Computed values

| crystal | space group | method | energy of mixing from Bi2Sb2Se3Te3 and Bi2Sb2Se3S3 in the Pm structure [meV/atom] |
|---|---|---|---|
| Bi2Sb2Se3Te2S | Pm | PBE+D3(BJ) | -15.03 |